compound & symmetry & functional & mean interatomic distance between bromine and its 2 nearest neighbouring atoms [Å] & mean interatomic distance between chlorine and its 2 nearest neighbouring atoms [Å] \\
\hline
monoclinic As2SSeBrCl & Pm, #6 & PBE+D3(BJ) & 2.790 & 2.673 \\